DFT results

Calculations on the (F_O–Mg_Zr) defect complex in baddeleyite (ZrO₂) (charge 0, spin 1/2, on the O site with 3 Zr at a mean 2.09 Å, about C1 symmetry, nucleus: O with 1 Mg at 2.18 Å and 2 Zr at 2.20 to 2.25 Å, with the most spin) with HSE (remark: this charge is never the stable one) yield a principal ¹⁷O hyperfine value (smallest in size) of 83.9 MHz, a principal ¹⁷O hyperfine value (middle in size) of 84.5 MHz, a principal ¹⁷O hyperfine value (largest in size) of -299 MHz and a core-polarization part of the isotropic ¹⁷O hyperfine coupling of 109 MHz.
With HSE, we obtain for the (S_O–Sr_Hf) defect complex in monoclinic HfO₂ (charge +1, spin 1/2, on the O site with 3 Hf at a mean 2.08 Å, about C1 symmetry, nucleus: O with 4 Hf at 2.12 to 2.28 Å, 2.8 Å from the atom with the most spin) (remark: this charge is never the stable one) a principal ¹⁷O hyperfine value (smallest in size) of -2.34 MHz, a principal ¹⁷O hyperfine value (middle in size) of -2.52 MHz, a principal ¹⁷O hyperfine value (largest in size) of -8.99 MHz and a core-polarization part of the isotropic ¹⁷O hyperfine coupling of 1.50 MHz.
With HSE, we obtain for the point defect Ir_Sn in rutile SnO₂ (charge +1, spin 1, about D2h symmetry, nucleus: O with 1 Ir at 1.94 Å and 2 Sn at 2.15 Å, 1.94 Å from the atom with the most spin, mean of 2 alike) a principal ¹⁷O hyperfine value (smallest in size) of -1.39 MHz, a principal ¹⁷O hyperfine value (middle in size) of 8.16 MHz, a principal ¹⁷O hyperfine value (largest in size) of -21.9 MHz and a core-polarization part of the isotropic ¹⁷O hyperfine coupling of 9.70 MHz.
Calculations on Pt on Zn's site in wurtzite ZnO in P63mc (charge -1, spin 1/2, about Cs symmetry, nucleus: O with 4 Zn at 1.96 to 1.99 Å, 3.09 Å from the atom with the most spin) with HSE yield a principal ¹⁷O hyperfine value (smallest in size) of -40.5 MHz, a principal ¹⁷O hyperfine value (middle in size) of -40.6 MHz, a principal ¹⁷O hyperfine value (largest in size) of -60.8 MHz and a core-polarization part of the isotropic ¹⁷O hyperfine coupling of 4.98 MHz.
With HSE, we obtain for the (Al_Hf–W_Hf) defect complex in ordered Hf₀.₅Zr₀.₅O₂ in No. 7 (polar orthorhombic phase, Hf and Zr in alternate (001) planes, charge -2, spin 3/2, about C1 symmetry, nucleus: O with 1 Zr at 2.11 Å, 1 W at 2.13 Å and 1 Hf at 2.14 Å, 2.13 Å from the atom with the most spin) a principal ¹⁷O hyperfine value (smallest in size) of -1.14 MHz, a principal ¹⁷O hyperfine value (middle in size) of 1.62 MHz, a principal ¹⁷O hyperfine value (largest in size) of 5.18 MHz and a core-polarization part of the isotropic ¹⁷O hyperfine coupling of 1.18 MHz.
With HSE, we obtain for the (Hf_Si–Naᵢ) defect complex in α-quartz SiO₂ in No. 154 (charge 0, spin 1/2, about C1 symmetry, nucleus: O with 1 Si at 1.60 Å and 1 Hf at 1.95 Å, 1.95 Å from the atom with the most spin) (remark: this charge is never the stable one) a principal ¹⁷O hyperfine value (smallest in size) of -6.08 MHz, a principal ¹⁷O hyperfine value (middle in size) of -7.56 MHz, a principal ¹⁷O hyperfine value (largest in size) of -13.2 MHz and a core-polarization part of the isotropic ¹⁷O hyperfine coupling of 0.77 MHz.
With HSE, we obtain for Ca on Al's site next to Ca on Al's site in α-Al2O3 in R-3c (charge -1, spin 1/2, about C1 symmetry, nucleus: O with 2 Al at 1.85 to 1.92 Å and 2 Ca at 2.12 to 2.22 Å, with the most spin) a principal ¹⁷O hyperfine value (smallest in size) of 13.8 MHz, a principal ¹⁷O hyperfine value (middle in size) of 14.1 MHz, a principal ¹⁷O hyperfine value (largest in size) of -233 MHz and a core-polarization part of the isotropic ¹⁷O hyperfine coupling of 68.7 MHz.
Calculations on the (Hf_Y–V_O) defect complex in cubic Y₂O₃ (charge 0, spin 1/2, on the Y site with 6 O at a mean 2.28 Å, about C1 symmetry, nucleus: O with 4 Y at 2.22 to 2.29 Å, 4.28 Å from the atom with the most spin) with HSE yield a principal ¹⁷O hyperfine value (smallest in size) of -10.6 MHz, a principal ¹⁷O hyperfine value (middle in size) of -11.0 MHz, a principal ¹⁷O hyperfine value (largest in size) of -19.3 MHz and a core-polarization part of the isotropic ¹⁷O hyperfine coupling of 1.78 MHz.
Calculations on the (B_Si–P_Si) defect complex in Si₂N₂O in No. 36 (charge +1, spin 1/2, about C1 symmetry, nucleus: O with 1 B at 1.43 Å and 1 Si at 1.62 Å, 2.47 Å from the atom with the most spin) with HSE (remark: not fully relaxed) yield a principal ¹⁷O hyperfine value (smallest in size) of -0.05 MHz, a principal ¹⁷O hyperfine value (middle in size) of -0.18 MHz, a principal ¹⁷O hyperfine value (largest in size) of -27.6 MHz and a core-polarization part of the isotropic ¹⁷O hyperfine coupling of 7.38 MHz.
Calculations on Ti on Ga's site next to a vacancy of Ga in β-Ga2O3 in C2/m (charge +1, spin 1/2, on the Ga site with 4 O at a mean 1.84 Å and the Ga site with 4 O at a mean 1.84 Å, about C2 symmetry, nucleus: O with 4 Ga at 1.88 to 2.10 Å, 2.79 Å from the atom with the most spin, mean of 2 alike) with HSE (remark: the ground state is unsure; may be spin-contaminated) yield a principal ¹⁷O hyperfine value (smallest in size) of 0.90 MHz, a principal ¹⁷O hyperfine value (middle in size) of 0.97 MHz, a principal ¹⁷O hyperfine value (largest in size) of -11.2 MHz and a core-polarization part of the isotropic ¹⁷O hyperfine coupling of 3.12 MHz.
Calculations on Pt on Mg's site in MgO in Fm-3m (charge 0, spin 1, about Oh symmetry, nucleus: O with 5 Mg at 2.02 to 2.12 Å and 1 Pt at 2.23 Å, 2.23 Å from the atom with the most spin, mean of 6 alike) with HSE yield a principal ¹⁷O hyperfine value (smallest in size) of -28.8 MHz, a principal ¹⁷O hyperfine value (middle in size) of -28.8 MHz, a principal ¹⁷O hyperfine value (largest in size) of -56.4 MHz and a core-polarization part of the isotropic ¹⁷O hyperfine coupling of 6.82 MHz.
With HSE, we obtain for the (Ti_Hf–V_O) defect complex in HfSiO₄ in No. 141 (charge -1, spin 1/2, about Cs symmetry, nucleus: O with 1 Si at 1.61 Å, 1 Ti at 2.11 Å and 1 Hf at 2.20 Å, 2.11 Å from the atom with the most spin) a principal ¹⁷O hyperfine value (smallest in size) of 1.63 MHz, a principal ¹⁷O hyperfine value (middle in size) of 6.38 MHz, a principal ¹⁷O hyperfine value (largest in size) of 7.23 MHz and a core-polarization part of the isotropic ¹⁷O hyperfine coupling of 0.61 MHz.